DFT results

Compound; Symmetry; System; Functional; Remark; Work function [eV]; experiment
monoclinic TiNbAl6 (010) surface; C2/m; 7.7-Å-thick slab; DFT-PBE; -; 4.35; -
B2 ScAg (110) surface; Pm-3m; 9.6-Å-thick slab; r2SCAN+rVV10; -; 3.80; -
WC-type NbN; P-6m2; (11-20) surface, 7.4 Å film; DFT-PBEsol; -; 4.12; NbN (phase not stated): work function = 3.92 eV
orthorhombic nickel monogermanide (100) surface; Pnma; 5.4-Å-thick slab; DFT-PBE; -; 4.46; -
hexagonal CoAg (11-20) surface; P-6m2; 6.7-Å-thick slab; DFT-PBEsol; -; 4.39; -
tetragonal Ta2Se (100) surface; P4/nmm; 5.0-Å-thick slab; DFT-PBE; -; 3.84; -
tetragonal V3B2 (100) surface; P4/mbm; 11.5-Å-thick slab; DFT (LDA); -; 4.46; -
eta2-AlCu; C2/m; (100) surface, 6.0 Å film; DFT-PBE; -; 4.23; -
TaC; P63mc; (11-20) surface, 6.9 Å film; DFT-PBEsol; -; 4.06; TaC (Fm-3m): work function = 3.93 eV (298 K)
tetragonal FeCoPd (100) surface; I4mm; 4.3-Å-thick slab; DFT-PBEsol; -; 4.39; -
Sn; Imma; (100) surface, 11.5 Å film; DFT-PBE; -; 3.96; Sn (I41/amd): work function = 4.4 eV ((100) face)
ε-Ti2N; P42/mnm; (001) surface, 4.6 Å film; DFT-r2SCAN; -; 3.43; -
copper (Cu); -; thin film exposing the (0001) face, roughly 13 Å in thickness, outermost Cu sites occupied by Pd; DFT (LDA); -; 5.67; -
orthorhombic TaNb2CN2 (010) surface; Imm2; 8.8-Å-thick slab; DFT-r2SCAN; -; 3.03; -
rocksalt hafnium mononitride (001) surface; Fm-3m; 8.9-Å-thick slab; WC; -; 1.81; HfN (Fm-3m): work function = 3.7 eV
tetragonal PbBi (110) surface; P4/mmm; 12.2-Å-thick slab; DFT-PBE; -; 3.85; -
FeCo3; Pmmm; (110) surface, 6.0 Å film; DFT-PBEsol; -; 5.14; -
rhombohedral indium metal (In); R-3m; (10-11) face, 5.8-Å-thick slab; DFT-PBE; -; 3.96; In (I4/mmm): work function = 4.09 eV (polycrystal, photoelectric effect)
2H-elemental silver (0001) surface; -; 11.8-Å-thick slab; DFT-PBE; -; 4.49; Ag (Fm-3m): work function = 4.52 eV
rhombohedral B2NP (11-20) surface; R3m; 4.4-Å-thick slab; DFT-PBE; -; 5.43; -
ScCuSi; -; (10-10) film, about 11 Å thick (on the ordered crystal's own axes), with Li for the outermost Sc; DFT-PBE; -; 3.63; -
Ta; Im-3m; (111) surface, 3.8 Å film; DFT-PBE; -; 4.06; work function = 4 eV (bcc, single crystal, (111) face, thermionic emission)
vanadium disilicide (VSi2); -; thin film exposing the (001) face, roughly 10 Å in thickness, outermost V sites occupied by Nb; DFT (LDA); -; 3.97; -
YNiC2; Amm2; (010) surface, 9.0 Å film; DFT (LDA); -; 4.51; -
monoclinic TiNbSiGe (010) surface; Cm; 7.2-Å-thick slab; revPBE; -; 4.06; -
cubic YHg (110) surface; Pm-3m; 13.0-Å-thick slab; optB88-vdW; -; 3.80; -
WMo2Si6; C222; (001) surface, 6.6 Å film; DFT-PBE; -; 4.47; -
iridarsenite (IrAs2); P21/c; (001) surface, 8.5 Å film; DFT-PBEsol; -; 4.90; -
body-centered cubic molybdenum (001) surface; -; 6.3-Å-thick slab; optB88-vdW; -; 4.09; work function = 4.53 eV (bcc, single crystal, (001) face)
rock-salt CrN; Fm-3m; (110) surface, 4.3 Å film; DFT-PBEsol; not the ground state; 4.64; -
rhombohedral ordered Ta0.5Nb0.5Fe2Al (11-20) surface; R-3m; 4.2-Å-thick slab; optB88-vdW; doubtful; 4.38; -
FeB-type hafnium monosilicide (100) surface; -; 6.9-Å-thick slab; DFT-r2SCAN; -; 2.80; -